DFT results

compound, symmetry, system, theory, result
Na2HgSnSe3S, "P1, triclinic", -, r2SCAN, calculated band gap 1.61 eV
ordered RhCd0.5Hg1.5, "Cmmm, orthorhombic", -, HSE06, cell volume per atom 17.9 Å3/atom
yttrium bismuth oxide (YBiO4), "I4_1/amd, tetragonal", -, r2SCANh, "calculated direct gap Eg,dir 2.280 eV"
BaMgOS, "P6_3mc, hexagonal", -, SevenNet-l3i5 (machine-learned potential), compression modulus 49 GPa
intermetallic HfZr4Ga, "P4/mmm, tetragonal", -, PET-MAD-S 1.6 (machine-learned potential), compression modulus 83 GPa
intermetallic Mg2NbAg3, "P4/mmm, tetragonal", on the lattice of Mg2NbPd3, PBEsol, basal-plane resistivity due to electron-phonon scattering at room temperature 6.457 μΩ·cm; phonon-limited resistivity along the c axis at room temperature 18.85 μΩ·cm; electronic mean free path at room temperature 14.93 nm
In7P3As4, "R3m, rhombohedral", -, r2SCAN, ρ 5.199 g/cm^3; mean nearest-neighbour distance 2.595 Å; unit cell dimension a 4.258 Å; c lattice constant 73.02 Å; average of the 4 shortest interatomic distances from the In site 2.608 Å
Hf2NbAl, P4/mmm, -, PBEsol+DMFT, largest paramagnetic-state d-shell local moment at long times 0.310 μ_B; max. d-shell μ_inst 1.741 μ_B; effective mass enhancement 1.131
Mg2Sc6FeCo3, I4mm, -, PBEsol, enthalpy of mixing ΔH_mix from the P4/mmm end members MgSc3Co2 and MgSc3Fe2 -8.103 meV per atom; ν_VRH 0.280; isotropic aggregate VP 5.464 km/s; transverse acoustic velocity vT in polycrystalline form 3.022 km/s; Debye temperature from elastic constants 387.5 K
HfNi2Si2, I4/mmm, -1% uniaxial strain along [001], revTPSS, density of states within about 0.2 eV of the Fermi energy 0.503 states/eV per atom; elastic strain energy 0.723 meV per atom; axial stress under uniaxial loading (tensile positive) -1.675 GPa
fluorite-type CoSi2, Fm-3m, "+3% biaxial strain in the (110) plane, other dimensions held", LDA, calculated band gap 0.00 eV
vanadium molybdenum fluoride (VMoF6), "R-3, rhombohedral", -, MACE-MPA-0 (machine-learned potential), shear modulus (VRH average) 29.34 GPa; modulus of elasticity (Hill average) 72.00 GPa; elastic tensor component C11 75.39 GPa; elastic tensor component C12 7.63 GPa; elastic tensor component C13 40.95 GPa; elastic tensor component C33 87.70 GPa
lead zirconium tantalum oxide (Pb2ZrTaO6), "R3m, rhombohedral", -, SevenNet-0 (machine-learned potential), formation enthalpy -2.28 eV/atom
BaCu2GeS4, "P3_121, trigonal", +1.6% biaxial strain in the (0001) plane, PBEsol, elastic strain energy 3.711 meV per atom; average in-plane stress (tensile positive) 1.739 GPa
intermetallic Hf2Sn, "I4/mcm, tetragonal", -, PET-OMat-S (machine-learned potential), elastic tensor component C44 62.61 GPa; ν_VRH 0.281; isotropic aggregate VP 3.954 km/s; transverse acoustic velocity vT in polycrystalline form 2.182 km/s; Debye temperature from elastic constants 256.8 K
TiHfCAs, "P6_3mc, hexagonal", -, r2SCAN, density of states within about 0.2 eV of the Fermi energy 0.566 states/eV per atom